Calculated properties

When rhombohedral La4ZnAl2 (space group R-3m) is calculated with r²SCAN, the Bader partial charge averaged over La sites is 1.01 e, the Bader partial charge averaged over Zn sites is -0.80 e and the Bader partial charge averaged over Al sites is -1.62 e.